Calculated properties

Within r²SCAN-L, B2 TaRu (Pm-3m) (at 3 GPa) is found to have a computed band gap of 0.0 eV. MgCd$_{3}$Se$_{3}$Te (P3m1) (in the MgZn$_{3}$Se$_{3}$Te lattice) was studied in r2SCAN, where its computed band gap equals 1.0 eV.